Simulation summary

titanium vanadium oxide (Ti6VO12) (space group R-3), gap: HSE06, wavelength: 193, period: 80, width: 24, height: 150 / r2SCAN, with independent particles / 193 nm refractive index (RI) of the film: 2.61 / extinction coefficient k of the film at 193 nm: 1.44
scandium titanium nitride (ScTi3N4) (space group Cmmm) / r2SCAN, harmonic / lowest zone-center optical phonon frequency from r2SCAN (imaginary modes shown as negative): 160 cm-1 / highest Γ-point phonon frequency without LO-TO splitting (r2SCAN): 654 cm-1 / ω_min at cell-doubling q-points (r2SCAN, negative if imaginary): -58 cm-1 / frequency of the most unstable phonon mode from r2SCAN (negative, or 0 if all modes are stable): -58 cm-1 / maximum phonon frequency (r2SCAN): 654 cm-1
calcium zinc fluoride (CaZn2F6) (space group P-31m) / G0W0 from r2SCAN / minimum vertical gap from one-shot GW before the excitonic correction: 9.69 eV
palladium germanide (Pd2Ge) (space group Pnma) / r2SCAN / bulk modulus B_0: 163 GPa
Cd2TeSe (space group P-4m2) / perturbation theory (r2SCAN) / high-frequency dielectric constant used as input to AMSET: 7.1
strontium nickel germanide (SrNi3Ge2) (space group P63/mmc) / r2SCAN / bulk modulus B_0: 101 GPa
Mg2MnSbO6 (space group P1) / Boltzmann equation in r2SCAN+U / wave-like tunneling fraction of the lattice thermal conductivity at room temperature from the Boltzmann transport equation with r2SCAN+U: 3.00 % / average frequency-normalised phonon broadening at room temperature at the r2SCAN+U level: 1.2 %
ScAlO3 perovskite (space group Pnma), wavelength: 193, thickness: 2000, diameter: 50, bias: 3, gap: HSE06, bands: semilocal, hole mobility: 49 / a photodiode's simulation (drift-diffusion from r2SCAN and HSE06, with an input set by hand) (remark: with an input set by hand) / quantum efficiency at a wavelength of 193 nm: 0.00 % / bandwidth-efficiency product: 0.00 GHz